First-principles data

Q: What does HSE06 hybrid DFT give for Ti2Ru5Al3 (P2/m)?
A: The computed band gap is 0.00 eV.

Q: What does HLE17 give for CaSnF$_{6}$ (Fm$\bar{3}$m, No. 225)?
A: The computed band gap is 6.67 eV.